When a sheet of ZrTeS4 (P2/m) (1 layer) is calculated with HISS+SOC, the valence band maximum below the vacuum level is 6.51 eV.